First-principles data

We ran DFT (r2SCAN) on In_Si at a 90° Si-core Shockley partial on the (0001) basal plane of SiC in P6_3mc (4H polytype, Burgers vector 1/3⟨1-100⟩, line along ⟨11-20⟩, glide plane (0001), core structure: glide set, with the single-period reconstruction, one defect per 12.3 Å of line) and found that its nearest-neighbor distance of In at the dislocation core, charge state -1 is 2.16 Å, its Loewdin partial charge of the indium atom at the dislocation core, for overall defect charge -1 is 0.68 e, its distance from the dislocation core center to the most stable site, q = -1 is 2.4 Å and its ΔV/V (Voronoi) of its most favorable site in the clean core (q = -1) is 6.2 %.